## Al(CH₃)₃ adsorbed on the Al/Co-terminated CoAl(110) surface
rev-vdW-DF2 results
remark: some starts fell apart, so it may be short-lived
shortest bond from adsorbate Al to surface Co: 2.39 Å
shortest bond from adsorbate Al to surface Al: 2.61 Å
shortest bond from adsorbate C to surface Co: 2.19 Å
longest Al-C bond length within the adsorbate: 2.15 Å
Al-H bond length within the adsorbate: 2.02 Å